SrZrO3 perovskite (2 Ta_Zr + 1 Sr vacancy per 8 f.u.), lowest-energy configuration found, zero stress, space group P1, pseudocubic axes with a ≤ b ≤ c / DFT (PBEsol) (remark: not checked against measurements) / lattice parameter a: 4.049 Å / unit cell parameter b: 4.056 Å / unit-cell dimension c: 4.070 Å / volume per formula unit: 66.82 Å³ / mean interoctahedral B–X–B bond angle: 158.8 degrees / greatest deviation of any interaxial angle from 90°: 0.2 degrees
polar orthorhombic (Pca21) ZrO2 with Se on 1.56% of the anion sites, stress-free, Zr32O63Se cell, uniform polarization reversal with oxygen crossing the cation planes, through Pbcm / r²SCAN+rVV10 (remark: not checked against measurements) / ferroelectric switching barrier: 109.0 meV per formula unit / total energy change on polarization reversal with the dopant configuration frozen: 0.1 meV per formula unit / Psp (half the switching charge along c): 62.9 μC cm⁻²
m-HfO2, tantalum atom occupying a hafnium lattice site neighboring a hydrogen interstitial defect (Ta_Hf–H_i), spin-polarized, total moment 1 μB at charge state +1 and 0 μB at charge state 0, not the lowest-energy structure but a metastable one at charge state +1 / HISS (remark: one charge is never the lowest (negative U); a lower electronic state was found; one vibration describes it poorly; such barriers missed their lab check, and real ones can be far lower) / classical electron capture barrier at charge +1 from the configuration coordinate diagram: 0.22 eV / Marcus-theory energy barrier to electron capture, initial charge +1: 0.00 eV
IrAl3 in No. 194, self-supporting film (orientation (0001), thickness 0.77 nm), 6-atomic-layer slab, Al-terminated on both sides, unrelaxed spacing of 1.32 Å to the subsurface Al/Ir layer, T = 300 K, transport along [11-20] / DFT (r2SCAN) (remark: not checked against measurements; magnetic here, unlike the bulk, perhaps spuriously; another spin state competes) / ballistic conductance per unit width G/W: 5.51 G₀/nm / G_ballistic/A: 0.552 ×10¹⁵ S/m² / bulk-normalized ballistic conductance per area: 2.35 / conductivity relative to bulk at the same constant relaxation time: 2.68 / max(Gup, G_down)/G_total in the ballistic limit: 50 %
polar orthorhombic (Pca21) Hf0.5Zr0.5O2 with Na on 6.25% of the cation sites and compensating vacancies on 4.69% of the O sites, zero stress, single Hf15Zr15Na2O61 SQS, homogeneous polarization switching via the tetragonal phase / HSE06 on r²SCAN+rVV10 geometries (remark: not checked against measurements; the tetragonal structure is distorted; the reversed state isn't stable) / barrier to reach the tetragonal phase: 5.9 meV per formula unit
amorphous Ga-Zn oxide (Ga:Zn = 1:1), O atom (neighbours Ga at 1.83 Å (which has 4 O), Ga at 1.83 Å (4 O), Zn at 1.99 Å (4 O)), defect-free, quenched sample 4, 1 eV broadening, energy scale calibrated to ZnO's measured peak / r²SCAN with half a core hole (remark: such values missed their lab check; a learned potential made the glass) / onset energy of the oxygen K-edge NEXAFS spectrum at the 0.25 Mb level: 532.69 eV / spectral centroid Ec of the oxygen K-edge absorption in the range 528 to 548 eV: 539.40 eV / O K-edge XAS peak position (1st of 2 peaks): 537.3 eV / O K-edge XAS peak position (peak 2 of 2): 539.1 eV
amorphous In-Ga-Zn oxide (In:Ga:Zn = 3:1:1), Zn atom (bonded to 6 O; 3.75 Å from the defect) at interstitial H (charge -1; as H on metal; nearest metals Zn at 1.7 Å, In at 1.8 Å, Zn at 2.8 Å, Ga at 3.1 Å and In at 3.2 Å) / LAK on r²SCAN geometries (remark: such values missed their lab check; a learned potential made the glass; usually not the lowest form at this charge) / nuclear quadrupole coupling constant C_Q of ⁶⁷Zn: -16.1 MHz
reaction hfac* → CF3C(O)CC(CF3)O* + H* on Al/Cu-terminated θ-CuAl2(101), hfac: hexafluoroacetylacetonate / rev-vdW-DF2 (remark: the surface itself rearranges) / length of the breaking C-H bond in the transition state: 1.63 Å / magnitude of the TS imaginary frequency with the slab atoms held fixed: 1254 cm⁻¹ / net atomic Bader charges summed over the adsorbate in the transition state: -3.28 e / ZPE(TS) − ZPE(reactant state): -0.18 eV
Al adatom/4H-SiC(0001):H (one H on each outermost Si) / r²SCAN+rVV10 (remark: may depend on the cell and k-mesh) / distance to the closest H atom at the energetically most favorable site: 2.31 Å / adsorption height at the most stable site, measured from the clean surface's topmost atom: 1.77 Å / Bader charge at the most stable site: 0.24 e / abs(ms) of the adatom from Hirshfeld partitioning, lowest-energy adsorption site: 0.63 Bohr magnetons
Al2O3/Si(001), O atom (bonded to 3 Al at 1.77 to 1.94 Å; 5.1 Å from the defect's centre; 2.7 Å into the amorphous Al2O3 from the interface) at an O vacancy (charge 0; 4.3 Å into the amorphous Al2O3 from the interface) in a stack / r²SCAN ΔSCF on HSE06 geometries (remark: atoms' shifts narrowly missed their lab check; one small model of the interface) / change in the same atom's O 1s binding energy on introducing the defect: 0.02 eV
one V atom on free-standing graphene with a six-atom hole (one ring) whose 6 rim atoms each carry one F, where it lands, in a periodic sheet of 72 atoms / r²SCAN+rVV10 / work function on the side with the atom: 3.68 eV
Ge4SeS3 in No. 2, strontium atom occupying a germanium lattice site (SrGe), atomically ordered alloy, substitution at the 2i Wyckoff site, 3 neighbouring S atoms, average site–S distance 2.44 Å / r²SCAN+rVV10 with HSE06 band edges / stable dopant charge state q (the only one): 0.00 e
AlH adsorbed on the (100) facet of NiAl with Al as the terminating layer / RPBE//rev-vdW-DF2 (remark: the same calculation in rev-vdW-DF2 missed its lab check) / formation energy using bulk aluminum and the gas-phase H2 molecule as references: -0.76 eV
Al2Pt in No. 225, fluorine interstitial defect (F_i), ground-state interstitial configuration, 2 Al nearest neighbours of F, Pt host atoms displaced from ideal positions / DFT (r2SCAN) / closest F-Al contact: 1.88 Å / off-center displacement of F from the vacancy at the nearest ideal Pt site: 1.15 Å
β-Si3N4(0001) with 6.0 NH2 and 6.0 NH per nm², band of the rock of NH2 bonded to Si (one mode per cell) at the reacting site before the step N-HfCl3* + N2H4 → N-HfCl2(NHNH2)* + HCl (earlier: HfCl4 binds at N-H and loses Cl as HCl), 1.5 nm² cell / DFT (PBEsol) (remark: not checked against measurements; less sure, as it couples to atoms that were held) / out-of-plane IR intensity per cell: 59 km/mol
O_2Ge≡Si• near the interface of SiO2 on Ge(001), 1.1 Å into the amorphous SiO2 from interface 2, total charge 0, reaction: Si• + H2 → Si-H + H / DFT (r2SCAN) (remark: one path at one site in one model; the bonds that change differ from those named; the released atom ends up bonded, not free; an end point may not be fully relaxed; the same calculation in HSE06 missed its lab check) / relative energy of the transition state (zero: separated neutral dangling bond and H2 gas molecule): 1.01 eV / energy of the reaction-path end point relative to the neutral dangling bond and H2 at infinite separation: -0.39 eV